Computed values

With r2SCAN+SOC, we obtain for the Cu_Au^0 defect (next to 1 Cu, 1 Ni and 6 Sn) in Ni2Au3CuSn6 (P-3m1) (36-atom supercell, elemental reference states) a formation energy of 0.49 eV.
With DFT-PBEsol, we obtain for the In_Tl defect in TlCuPSe3 (P21/c) (1 out of 8) a substitution energy E_sub of 0.28 eV.
Calculations on a (110)-oriented TiRuRhZn surface (F-43m) (6.4 Å thick film) with DFT-HSE06 yield a N(E) within ~0.2 eV of EF of 0.374 states/eV per atom.
With N12, we obtain for a (100)-oriented RhAg2Zn5 surface (I4/mmm) (9.8 Å thick film) a N(E) within ~0.2 eV of EF of 0.266 states/eV per atom.
Calculations on the v_Sn^0 defect in CsKZnSn (Ama2) (32-atom supercell, elemental reference states) with DFT (LDA) (remark: doubtful: it includes the strain energy of another functional's geometry) yield a formation energy of 1.85 eV.
Calculations on the Zr_Pt defect (site 2 of 2) in D022 VPt3 (I4/mmm) (1 out of 27) with DFT-HSE06 (remark: doubtful: it includes the strain energy of another functional's geometry) yield a substitution energy E_sub of -2.02 eV.
With r2SCAN+D4, we obtain for the (010) surface of In2AlF6 (C2/m) (14.5 Å film) a N(E) within ~0.2 eV of EF of 0.052 states/eV per atom.
With DFT-PBEsol, we obtain for Sc2Pd3Au4 (C2/m) a formation enthalpy of -0.69 eV per atom.
Calculations on the (100) surface of Co2Ni3Al2 (C2/m) (11.2 Å film) with HISS yield a N(E) within ~0.2 eV of EF of 0.253 states/eV per atom and a spin polarization P close to the Fermi level of -10.42 %.
Calculations on a (100)-oriented TiTaCu surface (P4/nmm) (6.4 Å thick film) with DFT-PBEsol yield a calculated bandgap energy of 0.00 eV.
Calculations on Ba2Sr2O3 (Cmm2) with MACE-MPA-0 (machine-learned potential) yield a K0 of 26 GPa.
Calculations on the (110) surface of Ca4ZnAl (P4/mmm) (13.0 Å film) with WC (remark: doubtful: it includes the strain energy of another functional's geometry) yield a surface energy per unit area of 0.67 J m⁻².